First-principles data

crystal; symmetry; system; theory; remark; result
the reaction Ta((CH3)3CN)(N(CH3)2)3* → Ta(CH3C(CH2)(CH3)N)(N(CH3)2)3* + H* on Al-terminated Al3Ta(110); -; -; harmonic transition-state theory on rev-vdW-DF2; this method missed its lab check on barriers; "base-10 logarithm of the forward reaction rate constant in s⁻¹ at 200 °C 0.0; base-10 logarithm of the forward reaction rate constant in s⁻¹ at 300 °C 2.2; base-10 logarithm of the forward reaction rate constant in s⁻¹ at 400 °C 3.8; common logarithm of the rate constant of the back reaction in s⁻¹ per site, at 300 °C and unit coverages 2.7; log10 of the reactive uptake coefficient per gas-surface collision at T = 300 °C 0.0"
IGZO; P2/m, monoclinic; nitrogen–gallium complex (N_O–Ga_Zn), cation-ordered structure, lowest-energy configuration for each charge state; DFT (r2SCAN); "its two charges lie on unlike sites or axes; not checked against measurements"; "(+1/0) CTL above the VBM 0.56 eV; rate of change with pressure of ET − EV for the (+1/0) level -21 meV/GPa; pressure coefficient of the depth of the (+1/0) charge transition level below the conduction band edge 40 meV/GPa"
Langmuir–Hinshelwood step cyclo[C(CC)CCHCCHCH](a) + O(a) → cyclo[C(CC)CCCCHCH](a) + OH(a) over Ru(10-11); -; -; rev-vdW-DF2; -; "dTS(C-H), breaking bond 1.45 Å; H-O separation at the saddle point for the nascent bond 1.18 Å; imaginary frequency of the transition state (magnitude, rigid slab) 1296 cm^-1; q_Bader(ads) at the TS -2.07 e; zero-point energy contribution to the forward activation barrier -0.13 eV"
hydroxylated m-HfO2(-111) with terminal and bridging OH coverages of 2.3 and 2.3 nm⁻²; -; "surface O atom (bonded to 2 H and Hf; donating an H bond to O; 0.1 Å above the adsorbate-free surface's top heavy atom) beside reacted HI (split into I (on Hf) and H (on O)), at a coverage of 0.76/nm²"; r2SCAN ΔSCF on r2SCAN+rVV10 geometries; "its lab check passed, but had no case like this; other products may be lower"; "oxygen 1s ionisation energy referred to the adsorbate-free surface's vacuum level after calibration against a single measured line 538.75 eV; ΔEB(O 1s) relative to the substrate line 3.54 eV; initial-state contribution to the O 1s core-level shift relative to the substrate peak 1.69 eV; ΔBE_final(O 1s) vs. substrate peak 1.85 eV"
alpha-quartz silicon dioxide; -; hydrogen–magnesium complex (H_i–Mg_Si), spin magnetic moments of 0 and 1 μB in charge states +1 and 0, respectively, metastable in charge state 0; DFT (r2SCAN); "it has rearranged away from the named sites; from an extrapolated curve; such values missed their lab check"; reorganization energy in charge state +1, from the optimized geometry of charge state 0 1.82 eV
CH3C(CH2)N adsorbate on Mo(321); -; -; rev-vdW-DF2; this method missed its lab check; ΔE_form with CH4, NH3 and H2 gases as the energy reference 0.79 eV
free-standing (010) slab of nonpolar orthorhombic (Pbcn) ZrO2 with 8 cation layers; -; clean slab, indexed to a 5.0 × 5.6 × 5.2 Å bulk cell; r2SCAN+rVV10; not checked against measurements; total energy of the corresponding bulk phase relative to the bulk m-phase (P21/c) 142.5 meV per cation
the aqueous cleavage of the Si-O bond of Si(OPO(OH)2)(OSiH3)2-OSiH3 (a cluster model of SiO2) by OH⁻; -; 3 further explicit waters, etchant at 1 mol/L, associative path; ωB97M-V/SMD//B3LYP-D4; this method missed its lab check; "G_rel of the reactant complex (RC) at 25 °C, with the infinitely separated reactants set to zero -81.0 kJ mol⁻¹; G_rel of the Si–O bond-forming, H-transfer transition state TS1 (25 °C, zero at separated reactants) -44.6 kJ mol⁻¹; G(adduct intermediate) − G(separated reactants) at 25 °C -61.2 kJ mol⁻¹; free-energy change from the separated reactants to the second transition state (Si–O bond scission accompanied by hydrogen transfer) at 25 °C -36.6 kJ mol⁻¹; Gibbs free energy of the product complex relative to the separated reactants at 25 °C -82.8 kJ mol⁻¹"
Cl_O defect in a-In-Ga-Zn-O with a cation ratio of In:Ga:Zn = 1:4:1; -; oxygen position formerly bound to gallium (1.82 Å), zinc (1.96 Å) and indium (2.08 Å); DFT (r2SCAN); "a learned potential made the glass; not checked against measurements; one site in one model"; "energy change on filling the oxygen vacancy from ½Cl2 (charge 0 before and +1 after, Fermi level at the conduction band edge, negative if favourable) -1.66 eV; energy change on filling the oxygen vacancy from ½Cl2 (charge +2 before and +1 after, Fermi level at the conduction band edge, negative if favourable) -2.89 eV"
amorphous Ga2O3; -; "O atom (bonded to 3 Ga; 3.44 Å from the defect) at an O vacancy (charge +2; the missing O was bonded to 3 Ga; nearest metals Ga at 2.1 Å, Ga at 2.1 Å, Ga at 2.3 Å, Ga at 2.7 Å and Ga at 3.1 Å)"; LAK on r2SCAN geometries; "such values missed their lab check; a learned potential made the glass"; electric quadrupole coupling constant C_Q of the O-17 nucleus 5.70 MHz
the gas-phase dissociative ionization e⁻ + SnF4(NHMe2) → SnF3(NHMe2)⁺ + F + 2 e⁻; -; -; B2GP-PLYP-D3(BJ)//ωB97X-D3(BJ); not checked against measurements; reaction threshold energy from thermochemistry at 0 K 12.10 eV
surface reaction H2* + Br* → HBr* + H* on the Al-terminated Al3Ti(110) surface; -; -; harmonic transition-state theory on optB88-vdW//rev-vdW-DF2; "the same calculation in rev-vdW-DF2 missed its lab check on barriers; DFT didn't follow the whole path"; "log10 of the forward rate constant in site⁻¹ s⁻¹ at 200 °C and unit coverages -4.4; log10 of the forward rate constant in site⁻¹ s⁻¹ at 300 °C and unit coverages -2.0; log10 of the forward rate constant in site⁻¹ s⁻¹ at 400 °C and unit coverages -0.3; common logarithm of the rate constant of the back reaction in s⁻¹ per site, at 300 °C and unit coverages 11.3"
the gas-phase reaction GaH3(NMe3) → GaH3 + NMe3; -; -; r2SCAN-D4//PBE0-D3(BJ); this method missed its lab check; bond dissociation enthalpy, ΔH_298 109.5 kJ mol⁻¹
3R-molybdenum(IV) sulfide; R3m, rhombohedral; silicon at an interstitial site, chemical potentials referenced to the elemental phases; hybrid DFT (HSE06); "a lower state may be missing; not checked against measurements"; "defect formation energy at mid-gap 3.19 eV; thermodynamically stable charge state at EF = E_VBM + Eg/2 2 e; E_form at the VBM (q = +2) 1.85 eV; E_form at the VBM (q = 0) 3.91 eV"
SiHCl3_ads → SiCl3_ads + H_ads on silicon-terminated tetragonal MoSi2(112); -; -; r2SCAN+rVV10//rev-vdW-DF2; not checked against measurements; ΔE of reaction with adsorbates at infinite separation -1.36 eV
MoP; P-6m2; H migration by the interstitial mechanism; RPBE on rescaled r2SCAN geometries; not checked against measurements; "diffusion barrier along [001] without ZPE correction 1.29 eV; migration energy Em along [001] including r2SCAN ZPE 1.21 eV"